Calculated properties

| Formula | Symmetry | System | Theory | Remark | Result |
|---|---|---|---|---|---|
| melilite-type Eu2MgSi2O7 | - | - | HSE06 | - | density of states within about 0.4 eV of the Fermi level 0.000 states/eV per atom; largest spin moment on one atom 6.887 μB |
| W2S3Se | P1 | Cl substituting for S (site 2 of 3), 1 in 18 | r2SCAN+rVV10+SOC | doubtful: it includes the strain energy of another functional's geometry | substitution energy 1.5 eV |
| beta-cobalt aluminide | - | hafnium dopant on an aluminum site, 3.7% Hf substitution | MS-PBEl | - | density of states within about 0.4 eV of the Fermi level 0.500 states/eV per atom |
| orthorhombic barium indium phosphide BaInP | Pnma | - | SG4 | doubtful: it includes the strain energy of another functional's geometry | energy of formation -0.7 eV per atom |
| tetragonal Co-Ni-Cu compound CoNiCu5 | I4mm | platinum dopant on a nickel site, site fraction 1/5 | r2SCAN | - | density of states within about 0.4 eV of the Fermi level 0.515 states/eV per atom; spin polarisation near the Fermi level -42.50 %; net spin moment of the cell 11.76 μB; largest spin moment on one atom 2.021 μB |
| tetragonal HgGeSb2 | I-42d | - | r2SCAN | - | calculated band gap 0.0 eV |
| trigonal Nb2WSi3C6 | P3m1 | neutral niobium antisite on the tungsten site, 48-atom supercell | optB88-vdW | - | density of states within about 0.4 eV of the Fermi level 0.269 states/eV per atom |
| Nb8CN3 | P-3m1 | P substituting for N (site 2 of 2), 1 in 12 | PBEsol | - | density of states within about 0.4 eV of the Fermi level 0.437 states/eV per atom |
| triclinic ordered Sn0.5Si3Ge2.5C | P1 | antimony dopant on a germanium site (site 1 of 5), site fraction 1/10 | PBEsol | - | substitution energy 0.9 eV |
| orthorhombic lead titanium tin oxide PbTi2SnO6 | Amm2 | zirconium dopant on a titanium site, site fraction 1/8 | LDA | - | calculated widest gap near the Fermi level 1.359 eV; calculated gap between filled and empty levels 1.359 eV |
| tetragonal Hf-Ti-Ta-Pd compound HfTiTaPd | P4mm | - | r2SCAN+D3(BJ)-ATM | - | density of states within about 0.4 eV of the Fermi level 0.856 states/eV per atom |
| monoclinic zinc aluminum tin nitride ZnAl2SnN4 | Pm | neutral tin vacancy, 32-atom supercell | r2SCAN | - | net spin moment of the cell 4 μB; largest spin moment on one atom 0.872 μB |
| A15 V3Au | Pm-3n | antimony dopant on a gold site, 25% Sb substitution | optB88-vdW | - | density of states within about 0.4 eV of the Fermi level 1.241 states/eV per atom |
| (101)-oriented tetragonal Ti-Ru-Ga compound Ti2Ru3Ga surface | P4/mmm | film thickness 11.5 Å | r2SCAN | - | density of states within about 0.2 eV of the Fermi level 0.461 states/eV per atom |
| (001)-oriented orthorhombic Nb-Rh compound NbRh surface | Pmma | film thickness 14.4 Å | PBEsol | - | surface energy 2.6 J/m² |
| rhombohedral ordered CdS0.5Te0.5 | R3m | neutral cadmium antisite on the tellurium site (site 2 of 4), 48-site supercell, all Δμ = 0 relative to the elemental phases | r2SCAN | doubtful | defect formation energy 3.1 eV |
| (11-20)-oriented rhombohedral potassium zirconium telluride KZrTe2 surface | R3m | film thickness 8.1 Å | r2SCAN+SOC | - | density of states within about 0.2 eV of the Fermi level 0.603 states/eV per atom |
| (100)-oriented tetragonal lanthanum iridium tin antimonide LaIr2SnSb surface | P4/nmm | film thickness 4.4 Å | rev-vdW-DF2 | doubtful | density of states within about 0.2 eV of the Fermi level 0.476 states/eV per atom |
| La2AuP2O | C2/m | (110) surface, 4.0 Å film | r2SCAN | - | ionization potential 4.2 eV |
| tetragonal La-Y-In compound La12Y3In | P4/mmm | neutral lanthanum vacancy (site 3 of 5), 32-atom supercell | r2SCAN+D3(BJ) | doubtful: the cells may differ in a second way, such as a distortion that only some of them made, so their differences needn't come from the stated change | density of states within about 0.4 eV of the Fermi level 1.273 states/eV per atom |
| orthorhombic lutetium titanium oxide Lu2TiO5 | Cmcm | - | r2SCAN+D3(BJ)-ATM | - | volume 14 Å³ per atom |
| monoclinic strontium lanthanum indium telluride Sr2LaInTe4 | P2/m | neutral indium antisite on the tellurium site (next to 2 In, 1 La and 3 Sr), 32-site supercell, all Δμ = 0 relative to the elemental phases | r2SCAN | - | defect formation energy 3.7 eV |
| (110)-oriented tetragonal Zr-Pd-Ag compound ZrPdAg surface | I4mm | film thickness 7.4 Å | r2SCAN+SOC | - | work function 4.2 eV |
| rhombohedral Pt-Cu compound Pt4Cu3 | R3 | gold dopant on a platinum site (site 1 of 2), site fraction 1/16 | PET-OMat-S (machine-learned potential) | - | substitution energy 0.3 eV |